DFT results

* FeNiRh intermetallic (space group No. 44): DFT (r2SCAN) main component Vzz of the EFG tensor at Rh 3.11 ×10²¹ V/m², EFG asymmetry parameter η at the Rh site 0.80
* Na2PbVBr6 (space group R3): r2SCAN+U+rVV10 effective density of states in the valence band at 300 K 4.5e+20 cm⁻³, splitting between the top valence band and the next same-spin band 0.03 eV, energy separation between the spin-up and spin-down valence-band maxima 1.16 eV
* MgRh2In2 intermetallic (space group No. 127): DFT (r2SCAN) main component Vzz of the EFG tensor at In -8.56 ×10²¹ V/m², EFG asymmetry parameter η at the In site 0.57, modulus of the indium nuclear quadrupole coupling e²Qq/h 160 MHz, highest In NQR frequency 25.9 MHz
* rubidium silver nickel bromide (Rb3Ag2NiBr9) (space group No. 164): r2SCAN+U+rVV10 E_f -1.1 eV/atom
* C10H14N2NiO6 (space group P21): r2SCAN+rVV10 me* along a 2.7 m₀
* SrNiBN (space group No. 129): DFT (r2SCAN) calculated Eg 0.0 eV
* magnesium manganese telluride (MgMnTe2) (space group No. 160): r2SCAN+rVV10 shifted to the HSE06 gap refractive index at 589 nm (E ⊥ c) 2.48, RI at 589 nm (along c) 2.46
* AgZn6Ga5 intermetallic (space group No. 47): DFT (r2SCAN) Ag 4d orbital occupancy per atom 9.8, band center ε_4d − EF of occupied Ag states -5.84 eV, Zn 3d orbital occupancy per atom 10, band center ε_3d − EF of occupied Zn states -7.78 eV, Ga 4s orbital occupancy per atom 1.3, band center ε_4s − EF of occupied Ga states -6.49 eV
* AgMgSn2Te4 (space group P2/m): r2SCAN+rVV10 ε2 at 0.5 eV excluding the intraband (Drude) term 15, ε2 at 0.75 eV excluding the intraband (Drude) term 20, ε2 at 1 eV excluding the intraband (Drude) term 7.1, ε2 at 1.25 eV excluding the intraband (Drude) term 7.1, ε2 at 1.5 eV excluding the intraband (Drude) term 9.4, ε2 at 2 eV excluding the intraband (Drude) term 19
* sodium strontium zirconium chloride (Na2SrZrCl8) (space group No. 10): r2SCAN+rVV10 shifted to the HSE06 gap direct absorption onset at α = 1 μm⁻¹ 4.29 eV, calculated excess of the optical onset over the energy gap 0.36 eV, direct absorption onset at α = 10 μm⁻¹ 4.87 eV, direct-transition absorption coefficient α(589 nm) 0.00 per μm, η_max of an ideal 0.5 μm thick solar cell (direct transitions only) 0.0 %
* AgBO2 (silver metaborate) (space group No. 15): r2SCAN+rVV10 V/N 12 Å3/atom
* Sr2Rh3AuSn4 intermetallic (space group No. 115): DFT (r2SCAN) R at λ = 450 nm 47 %, R at λ = 550 nm 54 %, R at λ = 633 nm 59 %, R at λ = 650 nm 59 %
* Y2Te3 (space group Fddd): r2SCAN+rVV10 elastic tensor component C11 56.8 GPa, elastic tensor component C12 15.9 GPa, elastic tensor component C13 25.3 GPa, elastic tensor component C22 83.5 GPa, elastic tensor component C23 12.9 GPa, elastic tensor component C33 71.2 GPa
* Ba(VO)2(PO4)2 (space group No. 14): r2SCAN+U elastic tensor component C11 184 GPa, elastic tensor component C12 52.2 GPa, elastic tensor component C13 52.8 GPa, elastic tensor component C22 103 GPa, elastic tensor component C23 69.4 GPa, elastic tensor component C33 93.5 GPa
* titanium indium gallium carbide (Ti4InGaC2) (space group No. 187): DFT (r2SCAN) ε2 at 0.5 eV excluding the intraband (Drude) term 26, ε2 at 0.75 eV excluding the intraband (Drude) term 31, ε2 at 1 eV excluding the intraband (Drude) term 23, ε2 at 1.25 eV excluding the intraband (Drude) term 19, ε2 at 1.5 eV excluding the intraband (Drude) term 19, ε2 at 2 eV excluding the intraband (Drude) term 22
* Sr2FeSbO6 (space group No. 87): r2SCAN+U largest sphere-integrated spin magnetic moment 4.01 Bohr magnetons
* LaAuGa intermetallic (space group No. 62): DFT (r2SCAN) shortest Au–Ga bond length 2.67 Å, shortest La–Ga bond length 3.18 Å
* Sr2Au7Zn (space group P-4m2): DFT (r2SCAN) Au 5d orbital occupancy per atom 9.8, band center ε_5d − EF of occupied Au states -4.47 eV, Zn 3d orbital occupancy per atom 10, band center ε_3d − EF of occupied Zn states -7.47 eV
* Mg8Ir2Cu intermetallic (space group No. 12): DFT (r2SCAN) ε2 at 3 eV excluding the intraband (Drude) term 11, ε2 at 5 eV excluding the intraband (Drude) term 3.9
* Sc2CuAl (space group Amm2): DFT (r2SCAN) optical dielectric constant (real part, 633 nm) -5.6, imaginary part of the dielectric function at 633 nm 13
* Sr2Zn2Bi3 intermetallic (space group No. 63): r2SCAN+rVV10 mean imaginary part of the interband dielectric function from 800 to 2500 nm 15
* Y2Rh2Zn3 intermetallic (space group No. 12): DFT (r2SCAN) bulk resistivity times mean free path along the axis where the product is largest 20.1 ×10⁻¹⁶ Ω m²
* brannerite-type thorium titanate: DFT (r2SCAN) hole effective mass mh* at 2° from [001] 1.1 m₀, hole eff. mass (b direction) 1.2 m₀, hole effective mass at 2° from the normal to the bc plane 3.9 m₀
* NiTi3V2(PO4)6 (space group No. 146): r2SCAN+U P 3p orbital occupancy per atom 1.0, normalized first moment of the occupied P 3p projected density of states about the VBM -7.44 eV, O 2p orbital occupancy per atom 5.0, normalized first moment of the occupied O 2p projected density of states about the VBM -5.22 eV
* C7H6N2O2S (space group No. 33): r2SCAN+rVV10 mean atoms-in-molecules (AIM) basin volume for C 10.2 Å³, mean atoms-in-molecules (AIM) basin volume for H 5.1 Å³, mean atoms-in-molecules (AIM) basin volume for O 16.2 Å³, mean atoms-in-molecules (AIM) basin volume for N 11.9 Å³, mean atoms-in-molecules (AIM) basin volume for S 32.2 Å³
* Na2Si3O7·H2O (space group P21/c): DFT (r2SCAN) shortest H–O bond length 0.96 Å, shortest Si–O bond length 1.57 Å, shortest Na–O bond length 2.31 Å
* spinel CoRh2S4: DFT (r2SCAN) compression modulus 106 GPa
* HoB12 (space group Fm-3m): DFT (r2SCAN) volume-normalised absorption cross-section of a small spherical particle in water over 400–700 nm 11 μm²/μm³, volume-normalised absorption cross-section of a small spherical particle in water over 700–1350 nm 17 μm²/μm³
* C30H22Br8Cd2N4O12 (space group P-1): r2SCAN+rVV10 valence-band separation Ev1 − Ev2 0.00 eV
* La3Ga3Al2SnO14 (space group P321): DFT (r2SCAN) Sn 5p orbital occupancy per atom 0.9, normalized first moment of the occupied Sn 5p projected density of states about the VBM -3.17 eV, O 2p orbital occupancy per atom 5.0, normalized first moment of the occupied O 2p projected density of states about the VBM -1.70 eV
* yttrium bismuth oxide (YBiO4) (space group No. 13): r2SCAN shifted to the HSE06 gap refractive index along the b axis at 589 nm 2.39, RI at 589 nm (along c) 2.41, n(589 nm) for E ⊥ bc 2.53
* rubidium barium uranium oxide (Rb2BaU2O7) (space group No. 139): r2SCAN+U shortest U–O bond length 1.98 Å, shortest Rb–O bond length 2.84 Å, shortest Ba–O bond length 2.95 Å